Computed values

AM05 predicts that Ga4P3Sb(010) surface (Cm) (7.9 Å thick film) has an electron affinity (EA) of 3.84 eV. DFT (PBEsol) predicts that ZnPtSr(11-20) surface (P6_3/mmc) (6.5 Å thick film) has a work function of 3.40 eV. DFT (PBEsol) gives ZnCu4La5(110) surface (P4/mmm) (7.6 Å thick film) a work function of 2.98 eV. HSE06 hybrid DFT predicts that NiSrH6(11-20) surface (R-3m) (9.3 Å thick film) has an electron affinity (EA) of 3.16 eV. TM predicts that a sheet of W5S7Se3 (Cm) (2 layers) (remark: doubtful) has an electron affinity (EA) of 3.67 eV. HISS predicts that NiZrGe(001) surface (Pnma) (7.3 Å thick film) (remark: doubtful: it includes the strain energy of another functional's geometry) has a surface energy γ of 2.70 J/m^2. SOGGA predicts that In substituting for Si in CdSiAs2 (P-4m2) (1 in 8) has a density of states within about 0.4 eV of the Fermi energy of 0.252 states/eV per atom. DFT-LDA gives Ga substituting for Al in Fe3Al (Fm-3m) (1 in 8) a density of states within about 0.4 eV of the Fermi energy of 1.134 states/eV per atom, a spin polarisation of the electronic states near the Fermi level of -21.69 %, a total magnetic moment per cell of 46.52 μB and a largest on-site spin moment of 2.327 μB.